DFT results

HSE06 gives a sheet of PtS2 (P-3m1) (1 layer) an ionization energy of 7.10 eV. PET-OMAD-S (machine-learned potential) predicts that the TaNbC2(11-20) surface (P-6m2) (film 7.4 angstroms in thickness) has a surface energy of 2.30 J/m². PBE gives the LiBaGaP2(100) surface (I-4m2) (film 4.0 angstroms in thickness) an electron affinity of 2.58 eV. PBE gives the Ni2GeSi(010) surface (P2_1/m) (film 5.1 angstroms in thickness) a density of states within about 0.2 eV of the Fermi level of 0.505 states/eV per atom. PBE gives InGa6AlN8 (Cm) a computed widest gap near the Fermi level of 1.309 eV and a computed gap between filled and empty levels of 1.309 eV. HSE06 predicts that the PdCdO3(010) surface (Cc) (film 7.1 angstroms in thickness) has a computed band gap of 0.00 eV. PET-OMat-S (machine-learned potential) predicts that La2Ni4Si3Ge (Amm2) has a shear modulus (Hill average) of 52.39 GPa, a Young's modulus (Hill average) of 136.1 GPa, a highest zone-centre vibration of the computed cell of 327.4 cm⁻¹, an energy of mixing from LaNi2Ge2 and LaNi2Si2 in the I4/mmm structure of -2.809 meV/atom, a Poisson's ratio (Hill average) of 0.299 and a longitudinal speed of sound in a polycrystal of 5.229 km/s. LAK gives a neutral Pd vacancy (V_Pd) (next to 3 Al and 6 Y) in YPdAl (P31m) (27-atom supercell, elemental reference states) (remark: doubtful: it includes the strain energy of another functional's geometry) a formation energy of 1.99 eV. PBE gives the W2CSi(11-20) surface (P-6m2) (film 10.4 angstroms in thickness) a density of states within about 0.2 eV of the Fermi level of 0.460 states/eV per atom. PET-OMat-S (machine-learned potential) predicts that a (001) slab of tetragonal strontium molybdate(VI) (film 6.1 angstroms in thickness) has a surface energy of 0.35 J/m². r²SCAN predicts that Na6S5O (P31m) (remark: doubtful: the cell and its end members may not have kept one structure) has an energy of mixing from NaO and NaS in the P-62m structure of -3.899 meV/atom. LDA gives the WC-type niobium(III) nitride(11-20) surface (film 11.8 angstroms in thickness) (remark: doubtful: it includes the strain energy of another functional's geometry) a surface energy of 3.48 J/m². LDA predicts that Cu2Sb-type manganese aluminum germanide (P4/nmm) has a density of states within about 0.2 eV of the Fermi level of 0.594 states/eV per atom, a spin polarisation near the Fermi level of -19.76 % and a largest spin moment on one atom of 2.106 μB. Experiment gives it an ordered moment of 1.7 μB (Cu2Sb type, for Mn, M(I) site). rSCAN predicts that the CuInSTe(11-20) surface (R3m) (film 4.2 angstroms in thickness) has an electron affinity of 3.91 eV. SevenNet-l3i5+D3(BJ) (machine-learned potential) predicts that a neutral Al vacancy in LaYAl2O6 (R32) (40-atom cell, from the pure elements) has a formation energy of 11.62 eV. PBE predicts that the sphalerite-type cadmium(II) selenide(110) surface (film 6.6 angstroms in thickness) has a computed smallest direct gap of 1.454 eV. In experiments on bulk CdSe (zincblende, F-43m), the band gap is 1.7 eV (300 K).